Calculated properties

| Crystal | Symmetry | Theory | Formation energy [eV per atom] |
|---|---|---|---|
| Mg17Al11Si | #8 | DFT (r2SCAN) | 0.0 |
| Hf3Fe2Zn | P4/mmm | DFT (r2SCAN) | -0.2 |
| Zr3Ru4Al | #166 | DFT (r2SCAN) | -0.8 |
| FeNi8 | #139 | DFT (r2SCAN) | -0.1 |
| GeSCl | #8 | r2SCAN+rVV10 | -0.6 |
| Sc2Pt2Au | #127 | DFT (r2SCAN) | -1.1 |
| Cs2NpBr4F2 | #12 | r2SCAN+U | -2.5 |
| NaPu2F9 | #9 | r2SCAN+U | -3.8 |
| CaHgTi2O6 | #15 | DFT (r2SCAN) | -2.8 |
| Na3Np3SnS8 | #166 | DFT (r2SCAN) | -1.6 |
| Hg3(SeO4)(TeO3)2 | P21 | r2SCAN+rVV10 | -0.8 |
| Gd4NS3Cl3 | #186 | DFT (r2SCAN) | -2.4 |
| Y2BiPuO8 | #65 | r2SCAN+U | -2.8 |
| SrZn3Sb3 | P63/m | r2SCAN+rVV10 | -0.3 |
| La2AgAu | #6 | DFT (r2SCAN) | -0.6 |
| LiMoO2(PO4) | #14 | DFT (r2SCAN) | -2.3 |